Task: estimate the DFT-r2SCAN result for trigonal Nb₆KS₈ (P3̄, No. 147).
Answer: calculated density 5.12 g/cm³, energy above the lowest-energy combination of other phases -61 meV/atom, atomization energy per atom 5.54 eV per atom and density of states at the Fermi energy 0.14 per eV per atom

Task: estimate the DFT-r2SCAN result for hexagonal Ga₂CoHf₆ (P6̄2m, No. 189).
Answer: calculated density 12.28 g/cm³, energy above the lowest-energy combination of other phases 11 meV/atom, atomization energy per atom 5.79 eV per atom and density of states at the Fermi energy 1.08 per eV per atom

Task: estimate the HSEsol result for CaAg4Zn7In4Te16 (I-4) (no spin).
Answer: calculated density 5.71 g/cm³

Task: estimate the r²SCAN+rVV10 result for monoclinic SnBa₃P₃ (P2₁/c, No. 14).
Answer: calculated density 4.70 g/cm³, energy above the lowest-energy combination of other phases -12 meV/atom and atomization energy per atom 4.09 eV per atom

Q: What does DFT-r2SCAN give for triclinic Cd₂B₂O₅ (cadmium pyroborate) (P1̄, No. 2)?
A: The calculated density is 5.14 g/cm³, the energy above the lowest-energy combination of other phases is -3 meV/atom and the atomization energy per atom is 5.25 eV per atom.

Task: estimate the r²SCAN+rVV10 result for tetragonal Nb₂SrNa₂O₇ (I4/mmm, No. 139).
Answer: calculated density 4.53 g/cm³ and atomization energy per atom 6.00 eV per atom

Task: estimate the r²SCAN+rVV10 result for orthorhombic VBa₂S₄ (Pnma, No. 62).
Answer: calculated density 4.08 g/cm³, energy above the lowest-energy combination of other phases 13 meV/atom, atomization energy per atom 5.01 eV per atom and density of states at the Fermi energy 0.26 per eV per atom

Task: estimate the DFT-r2SCAN result for tetragonal Pd₃₂IrFe₃₁ (I4/mmm, No. 139).
Answer: calculated density 10.06 g/cm³, energy above the lowest-energy combination of other phases 23 meV/atom, atomization energy per atom 4.53 eV per atom and density of states at the Fermi energy 0.63 per eV per atom

Task: estimate the DFT-r2SCAN result for LaPr15I16O80 (C2).
Answer: calculated density 5.52 g/cm³ and energy above the lowest-energy combination of other phases 58 meV/atom

Task: estimate the DFT-r2SCAN result for M'-lutetium tantalate (P2/c, No. 13).
Answer: calculated density 9.74 g/cm³, energy above the lowest-energy combination of other phases -63 meV/atom and atomization energy per atom 7.43 eV per atom
Experiment gives LuTaO4 (phase not stated) a density of 9.75 g/cm³.

Q: What does DFT-r2SCAN give for rhombohedral IrMn₂Ba₃O₉ (R3̄m, No. 166)?
A: The calculated density is 7.14 g/cm³, the energy above the lowest-energy combination of other phases is 29 meV/atom and the atomization energy per atom is 5.34 eV per atom.

Task: estimate the r²SCAN+U result for triclinic W₂CuLi₂O₈ (P1̄, No. 2).
Answer: calculated density 6.84 g/cm³ and energy above the lowest-energy combination of other phases -6 meV/atom

Task: estimate the r²SCAN+U+rVV10 result for tetragonal spinel cobalt manganite.
Answer: calculated density 5.12 g/cm³ and energy above the lowest-energy combination of other phases -25 meV/atom

Q: What does DFT-r2SCAN give for Bi4ZrSi5O18 (Pm)?
A: The calculated density is 5.67 g/cm³, the energy above the lowest-energy combination of other phases is 67 meV/atom and the atomization energy per atom is 5.66 eV per atom.

Q: What does DFT-r2SCAN give for hexagonal Al₃Ag₂Ca (P6/mmm, No. 191)?
A: The calculated density is 4.86 g/cm³, the energy above the lowest-energy combination of other phases is -28 meV/atom, the atomization energy per atom is 3.40 eV per atom and the density of states at the Fermi energy is 0.25 per eV per atom.

Q: What does DFT-r2SCAN give for tetragonal GaMnNi₂ (I4/mmm, No. 139)?
A: The calculated density is 8.34 g/cm³, the energy above the lowest-energy combination of other phases is -37 meV/atom and the density of states at the Fermi energy is 0.35 per eV per atom.
In the lab, GaMnNi2 (Fm-3m) shows a density of 8.13 g/cm³ (single crystal).

Q: What does DFT-r2SCAN give for orthorhombic FeHg₃Ag₈Ge₄O₁₆ (Imm2, No. 44)?
A: The calculated density is 7.23 g/cm³, the energy above the lowest-energy combination of other phases is 90 meV/atom, the atomization energy per atom is 3.67 eV per atom and the density of states at the Fermi energy is 0.15 per eV per atom.

Task: estimate the DFT-r2SCAN result for Y3Fe5O12 (Ia-3d).
Answer: calculated density 5.20 g/cm³, energy above the lowest-energy combination of other phases -16 meV/atom and atomization energy per atom 6.04 eV per atom
Experimentally, it has a density of 5.17 g/cm³ (ceramic, X-ray density, X-ray diffraction).

Task: estimate the r²SCAN+rVV10 result for orthorhombic CdSr₂As₂ (Cmc2₁, No. 36).
Answer: calculated density 5.10 g/cm³, energy above the lowest-energy combination of other phases -72 meV/atom and atomization energy per atom 3.42 eV per atom

Q: What does DFT-r2SCAN give for orthorhombic PtPb₂O₆ (Pnnm, No. 58)?
A: The calculated density is 9.39 g/cm³, the energy above the lowest-energy combination of other phases is 18 meV/atom and the atomization energy per atom is 4.02 eV per atom.

Q: What does DFT-r2SCAN give for Sc4SeS2 (Cmcm)?
A: The calculated density is 4.00 g/cm³, the energy above the lowest-energy combination of other phases is 74 meV/atom, the atomization energy per atom is 5.19 eV per atom and the density of states at the Fermi energy is 0.49 per eV per atom.

Task: estimate the DFT-r2SCAN result for cubic TiGe (Fm3̄m, No. 225).
Answer: calculated density 5.78 g/cm³, atomization energy per atom 4.82 eV per atom and density of states at the Fermi energy 0.226 per eV per atom
Experiment gives TiGe (orthorhombic, Pmm2) a density of 5.86 g/cm³.

Q: What does r²SCAN+rVV10 give for trigonal K₃TlTe₂O₆ (P3, No. 143)?
A: The calculated density is 4.70 g/cm³, the energy above the lowest-energy combination of other phases is 13 meV/atom and the atomization energy per atom is 3.76 eV per atom.

Q: What does DFT-r2SCAN give for α-BaZr(PO4)2 (C2/m)?
A: The calculated density is 3.85 g/cm³, the energy above the lowest-energy combination of other phases is -13 meV/atom and the atomization energy per atom is 6.18 eV per atom.